Within HISS, yttrium fluoroselenide [P6₃/mmc] is found to have a calculated smallest direct gap of 3.116 eV.